Computed values

otherwise hydrogen-terminated Si(110) surface, reaction BCl3(g) → BCl2* + Cl* (dissociative adsorption) at two bonded surface atoms (bare Si and bare Si), surface supercell of 1.25 nm² / HSE06-D3(BJ)//r2SCAN+rVV10 (remark: not checked against measurements) / E_ads before reaction (negative = bound) -0.48 eV / product energy referenced to the separated reactants -2.42 eV
hydroxylated α-cristobalite SiO₂(101) (4.9 OH/nm², single silanols), etch step (*O)SiF3 + NH3(g) → *OH + SiF3(NH2)(g) (NH3 breaking the last Si-O back bond; once the site has reacted with 2 HF), in-plane cell area of 1.63 nm² / HSE06-D3(BJ)//r2SCAN+rVV10 with a ωB97M-V cluster correction (remark: not checked against measurements) / adsorption energy E_ads before reaction (negative = exothermic) -0.88 eV / reaction energy from separated reactants to separated products 0.67 eV / E(adsorbed products) − E(separated reactants) -0.03 eV / E_des of the gaseous product 0.70 eV